Relaxed structures from a DFT study of Ga on Al's site next to Mg on Al's site in AlN (P63mc)

They can include metastable forms, forms that only their symmetry keeps from distorting, and reference structures, such as a clean host or a free molecule. Many lattices were held, and may come from another functional. Learned potentials proposed many of the starting structures, and made any amorphous part.

A supercell with the defect (78 Al, 1 Ga, 1 Mg and 80 N atoms, charge -1), relaxed in r2SCAN:
160
Lattice="-12.4285 0 0 6.2142 -5.3817 9.9579 -1.5536 13.4542 0" pbc="T T T"
Al -12.428 1.793 0.005
Al -9.32 1.793 0
Al -6.21 1.792 0.015
Al -3.112 1.791 0.012
Al -4.662 4.482 0.002
Al -1.552 4.486 0.002
Al -10.876 9.868 0.001
Al -1.553 9.867 -0.001
Al -6.215 12.56 0.016
Al -3.112 12.557 0.002
N -10.877 -0.894 1.891
N -7.764 -0.895 1.895
N -4.66 -0.919 1.925
N -1.555 -0.898 1.903
N -9.324 1.794 1.902
N -6.23 1.805 1.924
N -3.091 1.803 1.922
N 0.004 1.796 1.905
N -10.875 4.483 1.895
N -7.771 4.488 1.9
N -4.662 4.486 1.905
N -1.549 4.486 1.9
N -9.321 7.171 1.888
N -6.215 7.175 1.899
N -3.108 7.173 1.894
N 0.001 7.175 1.894
N -10.877 9.866 1.9
N -7.767 9.863 1.892
N -4.66 9.862 1.897
N -1.554 9.866 1.895
Al -10.875 0.897 2.492
Al -7.77 0.898 2.494
Al -4.661 0.896 2.459
Al -1.551 0.897 2.495
Al -9.322 3.588 2.489
Al -6.217 3.592 2.495
Al -3.104 3.591 2.493
Al 0 3.589 2.493
Al -10.873 6.278 2.485
Al -7.77 6.28 2.489
Al -4.66 6.279 2.491
Al -1.554 6.278 2.487
Al -9.318 8.965 2.478
Al -6.214 8.97 2.489
Al -3.108 8.967 2.486
Al -0.004 8.968 2.497
Al -10.875 11.667 2.479
Al -7.771 11.654 2.495
Al -4.659 11.654 2.497
Al -1.553 11.662 2.487
N -6.219 -1.798 4.396
N -3.103 -1.797 4.397
N 0.001 -1.784 4.378
N -9.322 -1.736 4.361
N -7.767 0.903 4.393
N -4.661 0.895 4.379
N -1.551 0.898 4.394
N 1.551 0.905 4.391
N -9.32 3.587 4.389
N -6.213 3.593 4.394
N -3.11 3.589 4.392
N -0.001 3.591 4.392
N -7.764 6.273 4.389
N -4.662 6.28 4.39
N -1.566 6.269 4.376
N 1.562 6.273 4.375
N -9.274 8.939 4.36
N -0.044 8.943 4.386
N -6.21 8.968 4.386
N -3.119 8.964 4.375
Al -7.766 -0.889 4.986
Al -4.661 -0.897 4.972
Al -1.551 -0.897 4.985
Al 1.548 -0.891 4.983
Al -9.321 1.794 4.981
Al -6.21 1.795 4.97
Al -3.111 1.792 4.971
Al -0.001 1.797 4.982
Al -7.767 4.484 4.981
Al -4.66 4.488 4.98
Al -1.558 4.485 4.984
Al 1.555 4.486 4.983
Al -0.005 7.149 4.993
Al -9.321 7.168 4.982
Al -6.214 7.176 4.98
Al -3.104 7.178 4.981
Al -7.76 9.861 4.986
Al -4.659 9.862 4.985
Al -1.577 9.875 4.994
Ga 1.562 9.872 5.007
N -0.112 -3.521 6.842
N 0 7.041 6.841
N -6.194 -3.592 6.881
N -3.127 -3.59 6.881
N 3.217 -3.523 6.911
N -7.755 -0.874 6.882
N -4.663 -0.897 6.875
N -1.566 -0.874 6.882
N 1.554 -0.893 6.882
N -6.21 1.801 6.874
N -3.115 1.794 6.875
N 0 1.794 6.88
N 3.11 1.791 6.881
N -7.766 4.483 6.88
N -4.662 4.487 6.88
N -1.568 4.46 6.881
N 1.568 4.461 6.88
N -9.319 7.172 6.881
N -6.215 7.171 6.881
N -3.109 7.174 6.88
Al -6.216 -1.798 7.464
Al -3.107 -1.795 7.462
Al -0.015 -1.794 7.466
Al 3.122 -1.782 7.48
Al -7.76 0.905 7.468
Al -4.663 0.894 7.462
Al -1.559 0.906 7.466
Al 1.553 0.895 7.469
Al -6.212 3.591 7.466
Al -3.115 3.582 7.468
Al 0.001 3.589 7.465
Al 3.112 3.581 7.471
Al -7.771 6.278 7.469
Al -4.657 6.281 7.469
Al -1.546 6.264 7.463
Al 1.546 6.265 7.465
Al -6.213 8.967 7.473
Al -3.112 8.983 7.465
Mg -0.01 8.962 7.472
Al 3.121 8.975 7.481
N -4.66 -4.485 9.373
N -1.558 -4.483 9.373
N 4.67 -4.487 9.385
N -6.214 -1.795 9.367
N -3.108 -1.793 9.367
N -0.003 -1.788 9.375
N 3.11 -1.784 9.384
N -4.662 0.896 9.364
N -1.555 0.901 9.367
N 1.553 0.898 9.369
N 4.664 0.901 9.369
N -6.213 3.589 9.366
N -3.111 3.586 9.369
N 0.001 3.587 9.366
N 3.11 3.585 9.37
N -7.768 6.277 9.368
N -4.66 6.279 9.37
N -1.555 6.273 9.37
N 1.556 6.273 9.373
N 1.551 -4.487 9.519
Al -4.661 -0.899 9.954
Al -1.553 -0.896 9.956
Al -6.213 1.796 9.957
Al -3.109 1.792 9.953
Al 0 1.795 9.956
Al 3.107 1.792 9.956
Al -1.554 4.486 9.953
Al 1.554 4.485 9.956
Al -6.215 7.177 9.955
Al -3.1 7.179 9.953

A supercell with the defect (79 Al, 1 Mg and 80 N atoms, charge -1), relaxed in r2SCAN:
160
Lattice="-12.4285 0 0 6.2142 -5.3817 9.9579 -1.5536 13.4542 0" pbc="T T T"
Al -7.76 4.489 0
Al -1.559 4.492 0
Al -12.429 7.18 0
Al -9.316 7.167 0.002
Al -3.114 7.169 0
Al -6.214 12.56 0.004
N -7.763 -0.898 1.905
N -4.66 -0.895 1.905
N -1.557 -0.897 1.905
N -9.319 1.799 1.905
N -6.214 1.793 1.899
N -3.107 1.795 1.901
N -0.002 1.8 1.906
N -10.875 4.485 1.9
N -7.764 4.487 1.901
N -4.661 4.484 1.898
N -1.556 4.487 1.901
N -9.319 7.171 1.902
N -6.213 7.175 1.897
N -3.11 7.171 1.901
N 0 7.175 1.9
N -10.872 9.861 1.903
N -7.766 9.866 1.9
N -4.662 9.867 1.9
N -1.556 9.861 1.903
N -10.875 -0.897 2.041
Al -10.875 0.892 2.501
Al -7.772 0.894 2.487
Al -4.66 0.897 2.49
Al -1.549 0.895 2.487
Al -9.321 3.587 2.488
Al -6.214 3.585 2.487
Al -3.106 3.587 2.488
Al -0.001 3.588 2.49
Al -10.875 6.278 2.488
Al -7.764 6.279 2.492
Al -4.663 6.278 2.491
Al -1.554 6.28 2.488
Al -9.323 8.969 2.486
Al -6.214 8.969 2.489
Al -3.106 8.97 2.486
Al 0 8.974 2.487
Al -10.88 11.662 2.501
Al -7.769 11.662 2.489
Al -4.659 11.662 2.489
Al -1.548 11.662 2.501
N -9.305 -1.804 4.411
N -6.211 -1.793 4.389
N -3.11 -1.792 4.389
N -0.016 -1.804 4.411
N -7.767 0.898 4.391
N -4.66 0.898 4.391
N -1.553 0.898 4.392
N 1.553 0.917 4.411
N -9.321 3.593 4.388
N -6.213 3.585 4.383
N -3.106 3.588 4.387
N -0.002 3.594 4.392
N -7.764 6.28 4.39
N -4.663 6.277 4.389
N -1.553 6.279 4.386
N 1.553 6.279 4.386
N -9.32 8.967 4.384
N -6.214 8.967 4.388
N -3.109 8.967 4.384
N 0 8.969 4.391
Al 1.553 -0.897 4.949
Al -7.764 -0.898 4.984
Al -4.661 -0.898 4.981
Al -1.557 -0.898 4.984
Al -9.32 1.799 4.983
Al -6.215 1.794 4.98
Al -3.106 1.794 4.979
Al -0.001 1.799 4.984
Al -7.766 4.484 4.977
Al -4.662 4.482 4.977
Al -1.555 4.488 4.981
Al 1.555 4.487 4.981
Al -9.321 7.176 4.976
Al -6.214 7.176 4.997
Al -3.108 7.176 4.977
Al 0 7.176 4.979
Al -7.769 9.866 4.977
Al -4.659 9.867 4.977
Al -1.557 9.862 4.984
Al 1.557 9.862 4.984
N -6.222 -3.583 6.866
N -3.099 -3.583 6.866
N 0.001 -3.593 6.883
N 3.107 -3.592 6.884
N -7.766 -0.893 6.883
N -4.66 -0.898 6.881
N -1.555 -0.894 6.882
N 1.553 -0.898 6.868
N -6.213 1.792 6.879
N -3.107 1.792 6.878
N -0.003 1.798 6.883
N 3.109 1.795 6.882
N -7.767 4.475 6.866
N -4.66 4.474 6.866
N -1.555 4.486 6.88
N 1.555 4.486 6.88
N -9.328 7.179 6.865
N -6.214 7.176 6.894
N -3.1 7.179 6.865
N 0 7.174 6.876
Al -6.216 -1.796 7.474
Al -3.105 -1.796 7.474
Al 0.002 -1.795 7.46
Al 3.106 -1.793 7.46
Al -7.767 0.899 7.471
Al -4.66 0.896 7.471
Al -1.553 0.898 7.471
Al 1.554 0.894 7.46
Al -6.214 3.591 7.47
Al -3.109 3.587 7.474
Al 0 3.591 7.472
Al 3.11 3.588 7.474
Al -7.78 6.271 7.482
Al -4.647 6.27 7.483
Al -1.555 6.282 7.474
Al 1.555 6.282 7.473
Al -6.214 8.986 7.483
Al -3.111 8.966 7.472
Al 0 8.967 7.471
Al 3.111 8.967 7.472
N -4.661 -4.352 9.332
N -7.88 6.213 9.331
N -4.549 6.212 9.331
N -1.553 -4.484 9.371
N 1.554 -4.482 9.371
N 4.66 -4.483 9.371
N -6.228 -1.77 9.371
N -3.093 -1.77 9.371
N 0.002 -1.795 9.365
N 3.105 -1.792 9.366
N -4.661 0.898 9.37
N -1.546 0.897 9.37
N 1.55 0.89 9.364
N 4.657 0.902 9.371
N -6.214 3.585 9.369
N -3.093 3.563 9.37
N 0.001 3.588 9.369
N 3.093 3.566 9.371
N -1.533 6.28 9.37
N 1.533 6.281 9.37
Mg -6.214 7.176 9.948
Al -6.206 -3.574 9.955
Al -3.115 -3.574 9.954
Al -0.003 -3.59 9.955
Al 3.111 -3.588 9.956
Al -4.661 -0.898 9.955
Al 1.552 -0.9 9.954
Al 0.003 1.796 9.955
Al -4.646 4.484 9.953
Al -1.554 4.486 9.955
Al 1.554 4.488 9.955
Al 4.646 4.485 9.953
Al -3.103 7.162 9.954
Al 3.103 7.163 9.954
